{"formula": "MgHgSi2P4", "sg": "I-4, #82", "case": "negative charge carriers (e⁻)", "xc": "r2SCAN with spin–orbit coupling", "thermopower S with 1e+18 carriers/cm³ at 600 K [μV K⁻¹]": -542, "thermopower S with 1e+19 carriers/cm³ at 600 K [μV K⁻¹]": -350, "thermopower S with 1e+20 carriers/cm³ at 600 K [μV K⁻¹]": -196, "thermopower S with 1e+21 carriers/cm³ at 600 K [μV K⁻¹]": -85}
{"formula": "C6H12MgO14P2", "sg": "P-1, #2", "case": "free holes", "xc": "HSE06 with spin–orbit coupling", "remark": "The holes are so heavy that they may hop rather than move in bands, which the calculation assumes", "thermopower S with 1e+18 carriers/cm³ at 600 K [μV K⁻¹]": 773, "thermopower S with 1e+19 carriers/cm³ at 600 K [μV K⁻¹]": 574, "thermopower S with 1e+20 carriers/cm³ at 600 K [μV K⁻¹]": 376, "thermopower S with 1e+21 carriers/cm³ at 600 K [μV K⁻¹]": 178}
{"formula": "ZrSe5", "sg": "Cmcm, #63", "case": "negative charge carriers (e⁻)", "xc": "HSE06 with spin–orbit coupling", "thermopower S with 1e+18 carriers/cm³ at 600 K [μV K⁻¹]": -43, "thermopower S with 1e+19 carriers/cm³ at 600 K [μV K⁻¹]": -195, "thermopower S with 1e+20 carriers/cm³ at 600 K [μV K⁻¹]": -133, "thermopower S with 1e+21 carriers/cm³ at 600 K [μV K⁻¹]": -29}
{"formula": "cubic Hf3N4", "sg": "I-43d", "case": "electrons", "xc": "HSE06 with spin–orbit coupling", "thermopower S with 1e+18 carriers/cm³ at 600 K [μV K⁻¹]": -523, "thermopower S with 1e+19 carriers/cm³ at 600 K [μV K⁻¹]": -326, "thermopower S with 1e+20 carriers/cm³ at 600 K [μV K⁻¹]": -146, "thermopower S with 1e+21 carriers/cm³ at 600 K [μV K⁻¹]": -42}
{"formula": "anti-Ruddlesden–Popper Ca4Bi2O", "case": "free holes", "xc": "r2SCAN with spin–orbit coupling", "remark": "The undoped crystal's own electrons and holes change the coefficient by 10 μV/K or more up to 10¹⁸ per cm³ at 900 K, and the second set's often at heavier doping and lower temperature too. Those values hang on the gap, and on giving electrons and holes the same relaxation time. r2SCAN usually makes a gap too narrow. HSE06 gives these bands a gap of 0.87 eV", "thermopower S with 1e+18 carriers/cm³ at 600 K [μV K⁻¹]": 477, "thermopower S with 1e+19 carriers/cm³ at 600 K [μV K⁻¹]": 284, "thermopower S with 1e+20 carriers/cm³ at 600 K [μV K⁻¹]": 119}
{"formula": "AgCoS2", "sg": "R-3m", "case": "electrons", "xc": "HSE06 with spin–orbit coupling", "thermopower S with 1e+18 carriers/cm³ at 600 K [μV K⁻¹]": -658, "thermopower S with 1e+19 carriers/cm³ at 600 K [μV K⁻¹]": -460, "thermopower S with 1e+20 carriers/cm³ at 600 K [μV K⁻¹]": -268, "thermopower S with 1e+21 carriers/cm³ at 600 K [μV K⁻¹]": -119}
{"formula": "Sn2OF2", "sg": "C2/m, #12", "case": "free holes", "xc": "r2SCAN with spin–orbit coupling", "thermopower S with 1e+18 carriers/cm³ at 600 K [μV K⁻¹]": 710, "thermopower S with 1e+19 carriers/cm³ at 600 K [μV K⁻¹]": 512, "thermopower S with 1e+20 carriers/cm³ at 600 K [μV K⁻¹]": 314, "thermopower S with 1e+21 carriers/cm³ at 600 K [μV K⁻¹]": 125}
{"formula": "Ba2LaTaO6", "sg": "P2_1/c, #14", "case": "free holes", "xc": "r2SCAN with spin–orbit coupling", "thermopower S with 1e+18 carriers/cm³ at 600 K [μV K⁻¹]": 830, "thermopower S with 1e+19 carriers/cm³ at 600 K [μV K⁻¹]": 632, "thermopower S with 1e+20 carriers/cm³ at 600 K [μV K⁻¹]": 434, "thermopower S with 1e+21 carriers/cm³ at 600 K [μV K⁻¹]": 239}
{"formula": "Ca2Hf7O16", "sg": "R-3, #148", "case": "negative charge carriers (e⁻)", "xc": "HSE06 with spin–orbit coupling", "thermopower S with 1e+18 carriers/cm³ at 600 K [μV K⁻¹]": -755, "thermopower S with 1e+19 carriers/cm³ at 600 K [μV K⁻¹]": -556, "thermopower S with 1e+20 carriers/cm³ at 600 K [μV K⁻¹]": -357, "thermopower S with 1e+21 carriers/cm³ at 600 K [μV K⁻¹]": -150}
{"formula": "IrAsP", "sg": "P2_1/c, #14", "case": "negative charge carriers (e⁻)", "xc": "HSE06 with spin–orbit coupling", "thermopower S with 1e+18 carriers/cm³ at 600 K [μV K⁻¹]": -622, "thermopower S with 1e+19 carriers/cm³ at 600 K [μV K⁻¹]": -425, "thermopower S with 1e+20 carriers/cm³ at 600 K [μV K⁻¹]": -238, "thermopower S with 1e+21 carriers/cm³ at 600 K [μV K⁻¹]": -117}
{"formula": "Mg(BH4)2", "sg": "P42nm", "case": "holes", "xc": "HSE06 with spin–orbit coupling", "thermopower S with 1e+18 carriers/cm³ at 600 K [μV K⁻¹]": 825, "thermopower S with 1e+19 carriers/cm³ at 600 K [μV K⁻¹]": 627, "thermopower S with 1e+20 carriers/cm³ at 600 K [μV K⁻¹]": 429, "thermopower S with 1e+21 carriers/cm³ at 600 K [μV K⁻¹]": 233}
{"formula": "calcite (calcium carbonate)", "case": "negative charge carriers (e⁻)", "xc": "HSE06 with spin–orbit coupling", "thermopower S with 1e+18 carriers/cm³ at 600 K [μV K⁻¹]": -742, "thermopower S with 1e+19 carriers/cm³ at 600 K [μV K⁻¹]": -544, "thermopower S with 1e+20 carriers/cm³ at 600 K [μV K⁻¹]": -348, "thermopower S with 1e+21 carriers/cm³ at 600 K [μV K⁻¹]": -175}
{"formula": "ordered ZnTe0.2Se0.8", "sg": "R3m, #160", "case": "free holes", "xc": "r2SCAN with spin–orbit coupling", "remark": "The undoped crystal's own electrons and holes change the coefficient by 10 μV/K or more up to 10¹⁸ per cm³ at 900 K, and the second set's often at heavier doping and lower temperature too. Those values hang on the gap, and on giving electrons and holes the same relaxation time. r2SCAN usually makes a gap too narrow. HSE06 gives these bands a gap of 1.17 eV", "thermopower S with 1e+18 carriers/cm³ at 600 K [μV K⁻¹]": 457, "thermopower S with 1e+19 carriers/cm³ at 600 K [μV K⁻¹]": 260, "thermopower S with 1e+20 carriers/cm³ at 600 K [μV K⁻¹]": 81}
{"formula": "ordered Mg0.5Cd0.5Se", "sg": "P-4m2, #115", "case": "free holes", "xc": "r2SCAN with spin–orbit coupling", "thermopower S with 1e+18 carriers/cm³ at 600 K [μV K⁻¹]": 661, "thermopower S with 1e+19 carriers/cm³ at 600 K [μV K⁻¹]": 464, "thermopower S with 1e+20 carriers/cm³ at 600 K [μV K⁻¹]": 274, "thermopower S with 1e+21 carriers/cm³ at 600 K [μV K⁻¹]": 121}
{"formula": "BaSrMgTeO6", "sg": "F-43m, #216", "case": "free holes", "xc": "HSE06 with spin–orbit coupling", "thermopower S with 1e+18 carriers/cm³ at 600 K [μV K⁻¹]": 803, "thermopower S with 1e+19 carriers/cm³ at 600 K [μV K⁻¹]": 604, "thermopower S with 1e+20 carriers/cm³ at 600 K [μV K⁻¹]": 406, "thermopower S with 1e+21 carriers/cm³ at 600 K [μV K⁻¹]": 211}
{"formula": "terbium oxide chloride (TbOCl)", "sg": "P4/nmm, #129", "case": "free holes", "xc": "hybrid DFT (HSE06)", "thermopower S with 1e+18 carriers/cm³ at 600 K [μV K⁻¹]": 794, "thermopower S with 1e+19 carriers/cm³ at 600 K [μV K⁻¹]": 596, "thermopower S with 1e+20 carriers/cm³ at 600 K [μV K⁻¹]": 399, "thermopower S with 1e+21 carriers/cm³ at 600 K [μV K⁻¹]": 216}
{"formula": "SiAsS", "sg": "P-1, #2", "case": "negative charge carriers (e⁻)", "xc": "r2SCAN with spin–orbit coupling", "thermopower S with 1e+18 carriers/cm³ at 600 K [μV K⁻¹]": -622, "thermopower S with 1e+19 carriers/cm³ at 600 K [μV K⁻¹]": -424, "thermopower S with 1e+20 carriers/cm³ at 600 K [μV K⁻¹]": -232, "thermopower S with 1e+21 carriers/cm³ at 600 K [μV K⁻¹]": -84}
{"formula": "Ca2ZrSi4O12", "sg": "P2_1/m, #11", "case": "free holes", "xc": "HSE06 with spin–orbit coupling", "thermopower S with 1e+18 carriers/cm³ at 600 K [μV K⁻¹]": 760, "thermopower S with 1e+19 carriers/cm³ at 600 K [μV K⁻¹]": 562, "thermopower S with 1e+20 carriers/cm³ at 600 K [μV K⁻¹]": 364, "thermopower S with 1e+21 carriers/cm³ at 600 K [μV K⁻¹]": 169}
{"formula": "Li2ZnGeS4", "sg": "Pc, #7", "case": "free holes", "xc": "HSE06 with spin–orbit coupling", "thermopower S with 1e+18 carriers/cm³ at 600 K [μV K⁻¹]": 672, "thermopower S with 1e+19 carriers/cm³ at 600 K [μV K⁻¹]": 475, "thermopower S with 1e+20 carriers/cm³ at 600 K [μV K⁻¹]": 286, "thermopower S with 1e+21 carriers/cm³ at 600 K [μV K⁻¹]": 128}
{"formula": "RbZn(HSeO3)2Br", "sg": "P2/c, #13", "case": "free holes", "xc": "HSE06 with spin–orbit coupling", "thermopower S with 1e+18 carriers/cm³ at 600 K [μV K⁻¹]": 725, "thermopower S with 1e+19 carriers/cm³ at 600 K [μV K⁻¹]": 527, "thermopower S with 1e+20 carriers/cm³ at 600 K [μV K⁻¹]": 328, "thermopower S with 1e+21 carriers/cm³ at 600 K [μV K⁻¹]": 127}
{"formula": "Y2TiMoO8", "sg": "I-4, #82", "case": "free holes", "xc": "r2SCAN with spin–orbit coupling", "thermopower S with 1e+18 carriers/cm³ at 600 K [μV K⁻¹]": 836, "thermopower S with 1e+19 carriers/cm³ at 600 K [μV K⁻¹]": 638, "thermopower S with 1e+20 carriers/cm³ at 600 K [μV K⁻¹]": 439, "thermopower S with 1e+21 carriers/cm³ at 600 K [μV K⁻¹]": 243}
{"formula": "LiBeAs", "sg": "P4/nmm", "case": "electrons", "xc": "r2SCAN with spin–orbit coupling", "thermopower S with 1e+18 carriers/cm³ at 600 K [μV K⁻¹]": -504, "thermopower S with 1e+19 carriers/cm³ at 600 K [μV K⁻¹]": -310, "thermopower S with 1e+20 carriers/cm³ at 600 K [μV K⁻¹]": -150, "thermopower S with 1e+21 carriers/cm³ at 600 K [μV K⁻¹]": -113}
{"formula": "Sc2MoO6", "sg": "P42/mnm", "case": "electrons", "xc": "r2SCAN with spin–orbit coupling", "thermopower S with 1e+18 carriers/cm³ at 600 K [μV K⁻¹]": -766, "thermopower S with 1e+19 carriers/cm³ at 600 K [μV K⁻¹]": -567, "thermopower S with 1e+20 carriers/cm³ at 600 K [μV K⁻¹]": -370, "thermopower S with 1e+21 carriers/cm³ at 600 K [μV K⁻¹]": -182}
{"formula": "BaMg2Ge2", "sg": "I4/mmm, #139", "case": "negative charge carriers (e⁻)", "xc": "HSE06 with spin–orbit coupling", "thermopower S with 1e+18 carriers/cm³ at 600 K [μV K⁻¹]": -4, "thermopower S with 1e+19 carriers/cm³ at 600 K [μV K⁻¹]": -4, "thermopower S with 1e+20 carriers/cm³ at 600 K [μV K⁻¹]": -9, "thermopower S with 1e+21 carriers/cm³ at 600 K [μV K⁻¹]": -53}
{"formula": "beta-Y2Si2O7", "sg": "C2/m", "case": "electrons", "xc": "r2SCAN with spin–orbit coupling", "thermopower S with 1e+18 carriers/cm³ at 600 K [μV K⁻¹]": -510, "thermopower S with 1e+19 carriers/cm³ at 600 K [μV K⁻¹]": -314, "thermopower S with 1e+20 carriers/cm³ at 600 K [μV K⁻¹]": -138, "thermopower S with 1e+21 carriers/cm³ at 600 K [μV K⁻¹]": -57}
{"formula": "strontium bismuth tantalum oxide (SrBi2Ta2O9)", "sg": "I4/mmm, #139", "case": "negative charge carriers (e⁻)", "xc": "r2SCAN with spin–orbit coupling", "thermopower S with 1e+18 carriers/cm³ at 600 K [μV K⁻¹]": -618, "thermopower S with 1e+19 carriers/cm³ at 600 K [μV K⁻¹]": -420, "thermopower S with 1e+20 carriers/cm³ at 600 K [μV K⁻¹]": -228, "thermopower S with 1e+21 carriers/cm³ at 600 K [μV K⁻¹]": -59}
{"formula": "CaWO4", "sg": "I41/a", "case": "electrons", "xc": "HSE06 with spin–orbit coupling", "thermopower S with 1e+18 carriers/cm³ at 600 K [μV K⁻¹]": -761, "thermopower S with 1e+19 carriers/cm³ at 600 K [μV K⁻¹]": -562, "thermopower S with 1e+20 carriers/cm³ at 600 K [μV K⁻¹]": -366, "thermopower S with 1e+21 carriers/cm³ at 600 K [μV K⁻¹]": -181}
{"formula": "indium mononitride (InN)", "case": "negative charge carriers (e⁻)", "xc": "HSE06 with spin–orbit coupling", "thermopower S with 1e+18 carriers/cm³ at 600 K [μV K⁻¹]": -253, "thermopower S with 1e+19 carriers/cm³ at 600 K [μV K⁻¹]": -101}
{"formula": "dolomite CaMg(CO3)2", "sg": "R-3", "case": "electrons", "xc": "r2SCAN with spin–orbit coupling", "thermopower S with 1e+18 carriers/cm³ at 600 K [μV K⁻¹]": -701, "thermopower S with 1e+19 carriers/cm³ at 600 K [μV K⁻¹]": -503, "thermopower S with 1e+20 carriers/cm³ at 600 K [μV K⁻¹]": -308, "thermopower S with 1e+21 carriers/cm³ at 600 K [μV K⁻¹]": -137}
{"formula": "α-elemental boron", "sg": "R-3m, #166", "case": "negative charge carriers (e⁻)", "xc": "r2SCAN with spin–orbit coupling", "thermopower S with 1e+18 carriers/cm³ at 600 K [μV K⁻¹]": -739, "thermopower S with 1e+19 carriers/cm³ at 600 K [μV K⁻¹]": -541, "thermopower S with 1e+20 carriers/cm³ at 600 K [μV K⁻¹]": -344, "thermopower S with 1e+21 carriers/cm³ at 600 K [μV K⁻¹]": -161}
{"formula": "Sc2O2Te", "sg": "I4/mmm, #139", "case": "free holes", "xc": "r2SCAN with spin–orbit coupling", "remark": "The undoped crystal's own electrons and holes change the coefficient by 10 μV/K or more up to 10¹⁹ per cm³ at 600 K and up to 10²⁰ at 900 K, and the second set's often at heavier doping and lower temperature too. Those values hang on the gap, and on giving electrons and holes the same relaxation time. r2SCAN usually makes a gap too narrow. HSE06 gives these bands a gap of 0.55 eV", "thermopower S with 1e+18 carriers/cm³ at 600 K [μV K⁻¹]": 281, "thermopower S with 1e+19 carriers/cm³ at 600 K [μV K⁻¹]": 347, "thermopower S with 1e+20 carriers/cm³ at 600 K [μV K⁻¹]": 273, "thermopower S with 1e+21 carriers/cm³ at 600 K [μV K⁻¹]": 91}
{"formula": "CdBe2Se3", "sg": "Fdd2, #43", "case": "free holes", "xc": "HSE06 with spin–orbit coupling", "thermopower S with 1e+18 carriers/cm³ at 600 K [μV K⁻¹]": 589, "thermopower S with 1e+19 carriers/cm³ at 600 K [μV K⁻¹]": 394, "thermopower S with 1e+20 carriers/cm³ at 600 K [μV K⁻¹]": 214, "thermopower S with 1e+21 carriers/cm³ at 600 K [μV K⁻¹]": 75}